formula  space group  method  remark  result
hcp Ru  P63/mmc  DFT-PBE  -  lowest q = 0 optical phonon frequency ν_opt (minus sign if imaginary) 194.2 cm-1
ordered Ge0.9Sn0.1  R3m, No. 160  revTPSS  doubtful  electronic DOS in a window of about ±0.2 eV centered on the Fermi energy 0.041 states/eV per atom